Computed values

* Hf4SbAsP2 in P-6m2: DFT (r2SCAN) enthalpy of formation -1.23 eV/atom